First-principles data

When ordered Mg0.5Zn0.5Pd [Cmmm, No. 65] is calculated with DFT-HSE06 (remark: doubtful: it includes the strain energy of another functional's geometry), the formation energy from the elements is -0.8 eV atom⁻¹.

We ran DFT-r2SCAN on Pd4V5Ta [Cmmm, No. 65] and found that its ρ is 9.916 g/cm3, its mean nearest-neighbour distance is 2.594 Å, its lattice parameter a is 4.332 Å, its unit-cell parameter b is 15.37 Å, its cell length c is 4.333 Å and its mean bond length at the Ta site for 14-fold coordination is 2.807 Å.